Computed values

Within DFT (PBE), Co1 Fe1 Mn1 Ni1 (F-43m) is found to have a calculated band gap of 0.00 eV. Within r2SCAN+rVV10, Ac1 B1 Mo1 O6 (P2_1) is found to have a calculated band gap of 4.23 eV. BiNBr3 (F222) was studied in r2SCAN meta-GGA, where its calculated band gap equals 3.18 eV. Within DFT (PBE), Tl2ZrCl6 (Fm-3m) is found to have a calculated band gap of 3.48 eV. Cl2 O3 Pb2 Si1 (I4/m) was studied in HSE06 hybrid DFT, where its calculated band gap equals 4.13 eV. In2 Mg1 Se4 (I-42m) was studied in QSGW, where its calculated band gap equals 2.93 eV. Within HSE06 hybrid DFT, ordered AuI0.5Br0.5 (P4_2cm) is found to have a calculated band gap of 2.16 eV. Within TASK, GaGeTe (R-3m) is found to have a calculated band gap of 0.95 eV.